| formula | system | theory | remark | atoms-in-molecules (AIM) charge on O in the ground state [e] | Q_Bader of O (final state, incl. core-hole charge) [e] |
|---|---|---|---|---|---|
| dried amorphous SiO2, with strained, exposed Si and 1.4 free OH per nm² | surface O atom (bonded to Si, and to In of the adsorbate; 0.8 Å below the adsorbate-free surface's top heavy atom) beside reacted InMe3 (split into C2H6In (on O) and CH3 (on Si)), coverage 0.69 per nm² | r2SCAN on r2SCAN+rVV10 geometries | one small patch, and a learned potential made the glass; the surface is metastable, as it has a lower form; other products may be lower | -1.48 | -0.84 |